Calculated properties

CH3 adsorbed on Al-terminated θ-CuAl2(001) precovered with 6.8 CH3 per nm², 1.46 nm² cell by rev-vdW-DF2 (remark: the surface itself rearranges) → nearest-neighbour C_ads–Al_surf distance 2.00 Å, longest carbon-hydrogen bond length in the adsorbate 1.10 Å